compound, space group, theory, volume of the MLFF-optimized structure without DFT optimization [Å³ per atom], "MLIP formation energy (MLIP-relaxed structure, no DFT relaxation) [eV/atom]", "MLIP energy above competing phases (MLIP-relaxed structure, no DFT relaxation) [meV atom⁻¹]"
NaBi3S5, C2/c, "a learned potential, on a structure that the potential relaxed and DFT didn't", 25.75, -0.480, 37
Bi7Pt10O24, P1, "a learned potential, on a structure that the potential relaxed and DFT didn't", 12.81, -0.794, 59
Ti6GaAsH2, P4/mmm, "a learned potential, on a structure that the potential relaxed and DFT didn't", 12.96, -0.463, 93
Li2Hg, P6_222, "a learned potential, on a structure that the potential relaxed and DFT didn't", 16.94, -0.325, 22